{"formula": "Ni3Cu2Zn3", "sg": "Immm", "case": "-1.5% biaxial strain in the (001) plane", "xc": "r2SCAN", "near-Fermi-level density of states (DOS, window half-width ≈ 0.2 eV) [states/eV per atom]": 0.328, "strain energy [meV atom⁻¹]": 5.982, "mean biaxial stress (tension positive) [GPa]": -5.644}
{"formula": "cubic ScTiMn4", "sg": "No. 216", "case": "spins up-up-down-down", "xc": "MS-PBEl", "near-Fermi-level density of states (DOS, window half-width ≈ 0.2 eV) [states/eV per atom]": 0.882, "largest atomic spin magnetic moment [μ_B]": 1.630}
{"formula": "Au3Cu2", "sg": "R-3m", "case": "on the lattice of Pd3Cu2", "xc": "TM", "remark": "doubtful: the cell isn't fully relaxed", "near-Fermi-level density of states (DOS, window half-width ≈ 0.2 eV) [states/eV per atom]": 0.281}
{"formula": "hexagonal ferrous telluride", "sg": "No. 194", "xc": "LDA", "near-Fermi-level density of states (DOS, window half-width ≈ 0.2 eV) [states/eV per atom]": 1.203, "mean Fermi speed [10⁵ m/s]": 2.659, "spin polarisation of the electronic states near the Fermi level [%]": -46.34, "largest atomic spin magnetic moment [μ_B]": 2.171, "experimental value": "FeTe (P4/nmm): ordered moment 2 μB (for Fe, approximate, slightly off-stoichiometric)"}